Within r2SCAN+rVV10, the etch step (*Ge)3Ge(NH2) + H2O(g) → (*Ge)2Ge(NH2)(OH) + *GeH (H2O breaking the Ge-Ge back bond) on Ge(111):H (1 H per top Ge) (1.25 nm² cell) is found to have a Ge-O distance at the transition state (a bond that the reaction forms) of 1.91 Å, a Ge-H distance at the transition state (a bond that the reaction forms) of 1.72 Å, a O-H distance at the transition state (a bond that the reaction breaks) of 1.25 Å, a Ge-Ge distance at the transition state (a bond that the reaction breaks) of 3.46 Å and a lower bound on the transition state's imaginary frequency of 758 cm-1.